First-principles data

Within GGA-PBEsol, wurtzite GaN with 12.5% Sr and 12.5% Ti on the cation sublattice (σ = 0, monodomain, single SQS configuration, Ga₃₆Sr₆Ti₆N₄₈) (remark: not checked against measurements) is found to have a 33 component of the piezoelectric stress tensor e of 0.88 C/m2, a 31 component of the piezoelectric stress tensor e of -0.28 C/m2, a 15 component of the piezoelectric stress tensor e of -0.28 C/m2 and an e31,f of -0.62 C/m2. Within LDA, wurtzite GaN with Sc on 25% of the cation sites, with the dopants filling whole columns along c (stress-free, Ga36Sc12N48 cell, single domain) (remark: not checked against measurements) is found to have a 33 component of the piezoelectric stress tensor e of 1.44 C/m2, a 31 component of the piezoelectric stress tensor e of -0.52 C/m2, a 15 component of the piezoelectric stress tensor e of -0.30 C/m2 and an e31,f of -1.14 C/m2. erbium-doped wurtzite AlN (16.7% of cation sites) (σ = 0, monodomain, single SQS configuration, Al₄₀Er₈N₄₈) was studied in GGA-PBEsol (remark: not checked against measurements), where its 33 component of the piezoelectric stress tensor e equals 1.89 C/m2, its 31 component of the piezoelectric stress tensor e equals -0.74 C/m2, its 15 component of the piezoelectric stress tensor e equals -0.37 C/m2 and its e31,f equals -1.58 C/m2. Within GGA-PBEsol, wurtzite Al₀.₇₅Sc₀.₂₅N with 2.08% Mg and 2.08% Zr on the cation sublattice (σ = 0, monodomain, single SQS configuration, Al₃₄Sc₁₂ZrMgN₄₈) (remark: not checked against measurements) is found to have a 33 component of the piezoelectric stress tensor e of 2.39 C/m2, a 31 component of the piezoelectric stress tensor e of -0.74 C/m2, a 15 component of the piezoelectric stress tensor e of -0.29 C/m2 and an e31,f of -2.15 C/m2. Within r2SCAN+rVV10, the polar Pca2₁ phase of HfO₂ with 6.25 cat.% In and 6.25 cat.% Nb (mechanically free, single Hf₂₈In₂Nb₂O₆₄ SQS, monodomain, long axis as 1, polarization as 3, sign of P taken from the fluorite reference) (remark: not checked against measurements) is found to have a 33 component of the piezoelectric stress tensor e of -1.43 C/m2, a 31 component of the piezoelectric stress tensor e of -1.87 C/m2, a 32 component of the piezoelectric stress tensor e of -1.49 C/m2, a 15 component of the piezoelectric stress tensor e of -0.27 C/m2 and a 24 component of the piezoelectric stress tensor e of 0.66 C/m2. Within r²SCAN, indium-doped wurtzite Al₀.₇₅Sc₀.₂₅N (12.5% of cation sites) (σ = 0, monodomain, single SQS configuration, Al₃₀Sc₁₂In₆N₄₈) (remark: not checked against measurements) is found to have a 33 component of the piezoelectric stress tensor e of 1.95 C/m2, a 31 component of the piezoelectric stress tensor e of -0.65 C/m2, a 15 component of the piezoelectric stress tensor e of -0.29 C/m2 and an e31,f of -1.62 C/m2. Within HSE06, the polar Pca2₁ phase of ZrO₂ with 3.12 cat.% Lu and 3.12 cat.% Nb (mechanically free, single Zr₃₀LuNbO₆₄ SQS, monodomain, long axis as 1, polarization as 3, sign of P taken from the fluorite reference) (remark: not checked against measurements) is found to have a 33 component of the piezoelectric stress tensor e of -1.44 C/m2, a 31 component of the piezoelectric stress tensor e of -2.23 C/m2, a 32 component of the piezoelectric stress tensor e of -1.85 C/m2, a 15 component of the piezoelectric stress tensor e of -0.36 C/m2 and a 24 component of the piezoelectric stress tensor e of 0.67 C/m2. Within r2SCAN+rVV10, wurtzite AlN with 4.17% Zn and 4.17% Ti on the cation sublattice (σ = 0, monodomain, single SQS configuration, Al₄₄Zn₂Ti₂N₄₈) (remark: not checked against measurements) is found to have a 33 component of the piezoelectric stress tensor e of 1.54 C/m2, a 31 component of the piezoelectric stress tensor e of -0.58 C/m2, a 15 component of the piezoelectric stress tensor e of -0.29 C/m2 and an e31,f of -1.06 C/m2. Within HSE06, polar orthorhombic (Pca21) ZrO2 with Si on 3.12% of the cation sites (stress-free, one quasi-random Zr31SiO64 cell, single domain, axis 1 the long one and 3 along the polarization as counted from fluorite) (remark: not checked against measurements) is found to have a 33 component of the piezoelectric stress tensor e of -1.60 C/m2, a 31 component of the piezoelectric stress tensor e of -2.29 C/m2, a 32 component of the piezoelectric stress tensor e of -1.84 C/m2, a 15 component of the piezoelectric stress tensor e of -0.48 C/m2 and a 24 component of the piezoelectric stress tensor e of 0.74 C/m2. Within r²SCAN, wurtzite GaN with 8.33% Ca and 8.33% Si on the cation sublattice ((0001) film, -2% epitaxial strain, one Ga₄₀Ca₄Si₄N₄₈ SQS supercell, single-domain state) (remark: not checked against measurements) is found to have a 33 component of the piezoelectric stress tensor e of 0.41 C/m2, a 31 component of the piezoelectric stress tensor e of -0.53 C/m2, a 15 component of the piezoelectric stress tensor e of -0.45 C/m2 and an e31,f of -0.65 C/m2. wurtzite GaN with 25% Mg and 25% Ge on the cation sublattice (σ = 0, monodomain, single SQS configuration, Ga₂₄Mg₁₂Ge₁₂N₄₈) was studied in LDA (remark: not checked against measurements), where its 33 component of the piezoelectric stress tensor e equals 1.00 C/m2, its 31 component of the piezoelectric stress tensor e equals -0.48 C/m2, its 15 component of the piezoelectric stress tensor e equals -0.32 C/m2 and its e31,f equals -0.76 C/m2. Within LDA, wurtzite GaN with 6.25% Mg and 2.08% W on the cation sublattice (σ = 0, monodomain, single SQS configuration, Ga₄₄Mg₃WN₄₈) (remark: not checked against measurements) is found to have a 33 component of the piezoelectric stress tensor e of 0.91 C/m2, a 31 component of the piezoelectric stress tensor e of -0.48 C/m2, a 15 component of the piezoelectric stress tensor e of -0.31 C/m2 and an e31,f of -0.73 C/m2. Within r2SCAN+rVV10, polar orthorhombic (Pca21) HfO2 with Mg on 3.12% of the cation sites and compensating vacancies on 1.56% of the O sites ((111) film at 0% biaxial strain, one quasi-random Hf31MgO63 cell, single domain, axis 1 the long one and 3 along the polarization as counted from fluorite) (remark: not checked against measurements) is found to have a 33 component of the piezoelectric stress tensor e of -1.27 C/m2, a 31 component of the piezoelectric stress tensor e of -1.46 C/m2, a 32 component of the piezoelectric stress tensor e of -1.39 C/m2, a 15 component of the piezoelectric stress tensor e of -0.23 C/m2 and a 24 component of the piezoelectric stress tensor e of 0.61 C/m2. gadolinium-doped HfO₂ in the polar Pca2_1 phase, Gd on 6.25% of cation sites with compensating V_O on 1.56% of O sites (single-domain (111) epitaxial film at -2% in-plane biaxial strain, single Hf₃₀Gd₂O₆₃ SQS, 1 ∥ long axis, 3 ∥ polarization defined relative to the fluorite phase) was studied in r2SCAN+rVV10 (remark: not checked against measurements), where its 33 component of the piezoelectric stress tensor e equals -1.72 C/m2, its 31 component of the piezoelectric stress tensor e equals -1.02 C/m2, its 32 component of the piezoelectric stress tensor e equals -1.50 C/m2, its 15 component of the piezoelectric stress tensor e equals -0.12 C/m2 and its 24 component of the piezoelectric stress tensor e equals 0.69 C/m2. scandium-doped wurtzite GaN (33.3% of cation sites) ((0001) film, +2% epitaxial strain, one Ga₃₂Sc₁₆N₄₈ SQS supercell, single-domain state) was studied in r2SCAN+rVV10 (remark: not checked against measurements), where its 33 component of the piezoelectric stress tensor e equals 2.47 C/m2, its 31 component of the piezoelectric stress tensor e equals -0.46 C/m2, its 15 component of the piezoelectric stress tensor e equals -0.15 C/m2 and its e31,f equals -2.00 C/m2. erbium-doped HfO₂ in the polar Pca2_1 phase, Er on 6.25% of cation sites with compensating V_O on 1.56% of O sites (single-domain (111) epitaxial film at -2% in-plane biaxial strain, single Hf₃₀Er₂O₆₃ SQS, 1 ∥ long axis, 3 ∥ polarization defined relative to the fluorite phase) was studied in LDA (remark: not checked against measurements), where its 33 component of the piezoelectric stress tensor e equals -1.77 C/m2, its 31 component of the piezoelectric stress tensor e equals -0.74 C/m2, its 32 component of the piezoelectric stress tensor e equals -1.42 C/m2, its 15 component of the piezoelectric stress tensor e equals -0.03 C/m2 and its 24 component of the piezoelectric stress tensor e equals 0.76 C/m2.